First-principles data

- otherwise H-covered Si(001)-2×1 with unrebonded SB steps, reaction GeH3* + H* → GeH2* + H2(g) (elimination from an adsorbed fragment; the group's H leaves with the other site's H) at two neighbouring atoms of a step's edge (Si-GeH3 and Si-H), 4.73 nm² cell: transition-state theory on RPBE//r2SCAN+rVV10 (remark: not checked against measurements) log10 of the rate constant of crossing the barrier in s⁻¹ (400 °C) -1.4, log10 of the rate constant of crossing the barrier in s⁻¹ (600 °C) 2.4, log10 of the rate constant of crossing the barrier in s⁻¹ (800 °C) 4.8, log10 of the rate constant of crossing the barrier in s⁻¹ (1000 °C) 6.4
- amorphous In-Ga-Zn-O (In:Ga:Zn = 3:2:1), Ga atom (neighbours O at 1.85, 1.85 and 1.89 Å; H at 1.60 Å; nearest metal Ga at 3.03 Å; 1.6 Å from the defect) at an O vacancy holding one H (charge +1; as H on metal; the missing O was bonded to 2 In, 1 Ga and 1 Zn; nearest metals Ga at 1.9 Å, Zn at 2.5 Å, In at 2.7 Å, In at 3.1 Å and In at 3.6 Å): r2SCAN ΔSCF (remark: not checked against measurements; a learned potential made the glass; without the cell's charged background, about 0.2 eV higher per unit of positive charge) core-level Ga 2p binding-energy shift (relative to its element's mean in the defect-free film) -0.11 eV
- gas-phase dissociation TiH(NHMe)3 → TiH(NHMe)2 + NHMe: B2GP-PLYP-D3(BJ)//ωB97X-D3(BJ) (remark: not checked against measurements) bond dissociation energy at 0 K 3.80 eV
- vacant O site in amorphous In–Ga–Zn oxide (In:Ga:Zn = 4:2:3), 168-atom supercell, sample 2: DD-PBE0 + transition-state theory with r2SCAN prefactors (remark: a learned potential made the glass; not checked against measurements) log10 of the defect's diffusivity in cm²/s (at 100 °C, Fermi level at the conduction band minimum, with trapping at charge 0) -23.6, log10 of the defect's diffusivity in cm²/s (at 200 °C, Fermi level at the conduction band minimum, with trapping at charge 0) -18.8, log10 of the defect's diffusivity in cm²/s (at 300 °C, Fermi level at the conduction band minimum, with trapping at charge 0) -15.6, log10 of the defect's diffusivity in cm²/s (at 400 °C, Fermi level at the conduction band minimum, with trapping at charge 0) -13.3
- gas-phase TS for protolytic formation of Nb(NH₂NH)F₄ from NbF₅ and N₂H₄ with release of HF, on the singlet potential energy surface: ωB97X-D3(BJ) H-F distance (forming bond) 1.03 Å, H-F Mayer bond order (forming bond) 0.72
- adsorbate-free Ru(0001), C atom (in C8H8O2Ru; bonded to O and Ru, and to 3 Ru of the surface; one of 2 alike) of reacted tricarbonyl(1,3-cyclohexadiene)ruthenium (split into C8H8O2Ru (on Ru) and CO (on Ru)), surface coverage 0.99 nm⁻²: r2SCAN ΔSCF on r2SCAN+rVV10 geometries (remark: its lab check passed, but had no case like this; other products may be lower) core-level C 1s binding energy (from the Fermi level, calibrated to one measured line) 285.24 eV
- gaseous SnMe3(vinyl), name: trimethyl(vinyl)tin: ωB97X-D3(BJ) Hirshfeld charge on the Sn atom 0.52 e, Hirshfeld charge on each methyl ligand -0.12 e, Hirshfeld charge on the vinyl ligand -0.15 e
- LaAlSi2 [P-3m1], r2SCAN structure: r2SCAN + Boltzmann transport with a constant relaxation time (remark: this method missed its lab check on Hall coefficients for a constant mean free path; so anisotropic that a polycrystal's value can lie far from the mean) ordinary weak-field Hall coefficient at 295 K (negative if electron-like) (field along a) -1.29 ×10⁻¹⁰ m³/C, ordinary weak-field Hall coefficient at 295 K (negative if electron-like) (field along c) -5.80 ×10⁻¹⁰ m³/C, ordinary weak-field Hall coefficient at 295 K (negative if electron-like) (averaged over directions) -2.79 ×10⁻¹⁰ m³/C
- SiCl₂F(a) → SiClF(a) + Cl(a) on CoSi(100)-Co/Si: rev-vdW-DF2 (remark: not checked against measurements) reaction energy (each species adsorbed separately) 0.16 eV
- α-cristobalite SiO2(101) with 4.9 Si-H per nm², etch step (*O)3SiH + HCl(g) → (*O)3SiCl + H2(g) (HCl replacing H), simulation box with 1.63 nm² in-plane area: transition-state theory on HSE06-D3(BJ)//r2SCAN+rVV10 with a CCSD(T) cluster correction (remark: r2SCAN+rVV10 missed its lab check on barriers) log10 of the rate of crossing the barrier in s⁻¹ (from the gas at 1 Torr, per free site, 25 °C) -27.9, log10 of the rate of crossing the barrier in s⁻¹ (from the gas at 1 Torr, per free site, 250 °C) -14.8, log10 of the rate of crossing the barrier in s⁻¹ (from the gas at 1 Torr, per free site, 600 °C) -7.7, log10 of the rate constant of crossing the barrier in s⁻¹ (from the adsorbed state, 25 °C) -21.8, log10 of the rate constant of crossing the barrier in s⁻¹ (from the adsorbed state, 250 °C) -7.4
- transition state of the gas-phase silylation Ta((CH3)3CN)(N(CH3)2)3 + SiH4 → Ta((CH3)3CN)(N(CH3)2)2(SiH3) + HN(CH3)2, on the singlet potential energy surface: ωB97X-D3(BJ) magnitude of the imaginary frequency 830 cm-1, total Hirshfeld charge on the first reactant's atoms 0.37 e
- hydroxylated monoclinic ZrO2(-111), with 4.5 bridging OH per nm², reaction [C4H9S]* + HfCl4 → Cl* + [C4H9S]HfCl3 at a full inhibitor layer of butanethiol (bound by BuSH + OH* → C4H9S* + H2O; 3.0 per nm²), 1.33 nm² cell, gas at 10 Pa: transition-state theory on HSE06-D3(BJ)//r2SCAN+rVV10 (remark: not checked against measurements; no saddle was found; the adsorbed product is only the whole precursor, with a bridging ligand; the products lie above the transition state; with estimated vibrations) log10 of the net rate per site in s⁻¹, ignoring competing reactions (150 °C) -25.2, log10 of the net rate per site in s⁻¹, ignoring competing reactions (250 °C) -16.6, log10 of the net rate per site in s⁻¹, ignoring competing reactions (350 °C) -10.8
- CH₂CCHCCH(a) → CH₂CCHCC(a) + H(a) on RhAl(110)-Al/Rh: optB88-vdW//rev-vdW-DF2 (remark: not checked against measurements) reaction energy (each species adsorbed separately) 0.49 eV
- CHC(a) → C2(a) + H(a) on IrAl(110)-Al/Ir: harmonic transition-state theory on optB88-vdW//rev-vdW-DF2 (remark: the same calculation in rev-vdW-DF2 missed its lab check on barriers) log10 of the forward rate constant in s⁻¹ (200 °C) 2.7, log10 of the forward rate constant in s⁻¹ (300 °C) 4.6, log10 of the forward rate constant in s⁻¹ (400 °C) 5.9, log10 of the backward rate constant in s⁻¹ (300 °C, per site at unit coverages) 3.3
- the third transition state in the aqueous cleavage of the Si-N bond of Si(NH2)2F-N(SiH3)2 (a cluster model of silicon nitride) by water (helped by H3PO4), 3 further explicit waters, etchant at 1 mol/L, associative path; at this point: H transfer: ωB97M-V/SMD//B3LYP-D4 Si-N Wiberg bond order (bond to the leaving group) 0.75, intrinsic atomic orbital charge on the central Si 1.80 e, intrinsic atomic orbital charge on the leaving N -1.33 e
- one copper atom replacing aluminum in the uppermost plane of the aluminum-terminated (001) face of theta-CuAl₂: r2SCAN+rVV10 on rescaled rev-vdW-DF2 geometries (remark: the same calculation in rev-vdW-DF2 missed its lab check on pure metals) substitution energy (Cu taken from solid Cu, Al returned to solid Al) 0.33 eV, segregation energy (from the like site 4.7 Å deep, negative if this site is favored) -0.01 eV